Calculated properties

formula  system  theory  remark  result
Ga dangling bond (backed by three N) with added F near the interface of SiO2 on the polar faces of GaN  0.7 Å into the GaN from interface 1, the Ga face, (0001), of GaN against SiO2  r2SCAN  one site in one model; the site was built around H, so may be tight; a lower structure may be missing; not checked against measurements  energy released on binding a free F atom, with the defect in charge state 0 both before and after 5.40 eV; F binding energy Eb (free-atom reference, EF at the GaN VBM, positive = bound) 3.09 eV; Eb vs. free F atom (EF = Ev + Eg/2 in GaN, > 0 if bound) 4.27 eV; F binding energy relative to the gas-phase atom (positive when bound, electron chemical potential at the GaN CBM) 5.40 eV
the aqueous oxidation of the Si-H bond of Si(SiH3)(CH3)(OH)-H (a cluster model of silicon with carbon) by peracetic acid  3 further explicit waters, etchant at 1 mol/L, multistep oxidation  LC-ωPBE-D3(BJ)/SMD//B3LYP-D4  this method missed its lab check  ΔG(separated reactants → reactant complex) at 25 °C 18.4 kJ mol⁻¹; Gibbs free energy change at 25 °C from the separated reactants to transition state 1 (Si-O bond-forming step) 102.2 kJ mol⁻¹; Gibbs free energy change for forming the intermediate adduct from the separated reactants at 25 °C 83.5 kJ mol⁻¹; ΔG(TS2) vs. separated reactants (H–O forming, Si–H and O–O breaking, 25 °C) 138.9 kJ mol⁻¹; Gibbs energy ΔG of the post-reactive complex relative to the reactants at infinite separation (25 °C) -438.7 kJ mol⁻¹
a-In–Ga–Zn–O with cation ratio In:Ga:Zn = 1:2:1  O atom (bonded to 1 In and 2 Ga; 3.36 Å from the defect) at an O vacancy (charge 0; the missing O was bonded to 3 In and 1 Ga; nearest metals In at 1.3 Å, Ga at 2.0 Å, In at 2.4 Å, In at 2.5 Å and Zn at 3.1 Å)  LAK on r2SCAN geometries  such values missed their lab check; a learned potential made the glass  ¹⁷O quadrupole coupling constant (C_Q) 4.76 MHz
wz-AlN with a cation-site In concentration of 16.7%  (0001) film at -3% biaxial strain, one quasi-random Al40In8N48 cell, lowest unconstrained path found for polarization reversal in 48 formula units  HSE06 on r2SCAN+rVV10 geometries  -  calculated Eg (at the transition state) 3.72 eV
an adlayer of SiH on Ni(111)  0.85 nm² cell  rev-vdW-DF2  not checked against measurements; at best metastable in rev-vdW-DF2; lies above a mixture of thinner and denser layers in rev-vdW-DF2  integral formation energy per adsorbate at 16.5 nm⁻², SiH4(g)/H2(g) references -0.45 eV
gas-phase reaction BMe2(OtBu) → BMe2 + OtBu  -  PBE0-D3(BJ)  not checked against measurements  BDE at 298 K 538.6 kJ mol⁻¹; reaction entropy at 298 K and 1 bar 192 J/(mol K)
(101) surface of α-cristobalite SiO2 with 4.9 Q³ silanols/nm²  band of the Si-O stretch of OH bonded to Si (mixed with the bend of OH bonded to Si; motion of the slab's own bonds; 5 modes per cell) at the reacting site before the step O-H* + Hf(OMe)4 → O-Hf(OMe)3* + MeOH, 1.6 nm² cell  r2SCAN+rVV10  -  average length of the stretching bonds 1.630 Å; longitudinal Cartesian force constant between the bonded atoms 26.3 eV/Å²; relative weight of the specified vibration in the band 51 %
amorphous AlF3  ligand transfer F* + Hhfac → hfac* + HF, which hands hfac to a top Al atom (originally bonded to 5 F), 1.39 nm² cell  RPBE//r2SCAN+rVV10  not checked against measurements; one site of one small amorphous model  E_ads of the reactant prior to reaction (more negative = stronger binding) -0.37 eV; ΔE_rxn (separated reactants → adsorbed products, before desorption) 1.11 eV; ΔE (separated reactants → separated products, most stable surface structure found) 0.28 eV